compound & space group & system & method & remark & principal ⁹¹Zr hyperfine value (smallest in size) [MHz] & principal ⁹¹Zr hyperfine value (middle in size) [MHz] & principal ⁹¹Zr hyperfine value (largest in size) [MHz] \\
\hline
monoclinic zirconium(IV) oxide & P2$_1$/c, No. 14 & Cu substitutional on Zr (CuZr), charge 0, spin 1/2, about C1 symmetry, nucleus: Zr with 7 O at 2.05 to 2.28 Å, 2.11 Å from the atom with the most spin & hybrid DFT (HSE06) & hardly checked against measurements for such a metal; the isotropic part is numerically unsure by about 3 MHz; the isotropic part lacks core polarization & 10.4 & 11.4 & 12.7 \\